DFT results

We ran RPBE on a neutral aluminum-site vacancy (V_Al) (next to 11 Al, 2 Cu and 2 Pt) in PtCu3Al8 (C222, No. 21) (36-atom cell, from the pure elements) (remark: doubtful: it includes the strain energy of another functional's geometry) and found that its defect formation energy is 1.34 eV.
When ZrV2 (I41/amd) (under +2.4% of biaxial strain in the (001) plane) is calculated with AM05, the electronic DOS in a window of about ±0.4 eV centered on the Fermi energy is 1.805 states/eV per atom.
We ran DFT (r2SCAN) on SnGe2N4 (P21/m, No. 11) and found that its mean atomic volume is 13.7 Å^3/atom.
When Hf4Ta2In5 (C2/c) is calculated with optB88-vdW, the electronic DOS in a window of about ±0.4 eV centered on the Fermi energy is 0.840 states/eV per atom.
We ran DFT (r2SCAN) on L1₂-ordered AgPd3 and found that its electronic DOS in a window of about ±0.4 eV centered on the Fermi energy is 0.907 states/eV per atom.
We ran PET-OMat-S (machine-learned potential) on the neutral zirconium self-interstitial (Zr_i) in cubic perovskite BaZrO3 (40-atom cell, from the pure elements) and found that its defect formation energy is 6.72 eV.
We ran revPBE on a (110) film of LaCu2In (about 7 Å thick, with Au for the outermost In) and found that its work function φ is 2.53 eV.
When a sheet of AuI (P42/ncm, No. 138) (2 layers) is calculated with rVV10, the ionization potential (IP) is 4.90 eV.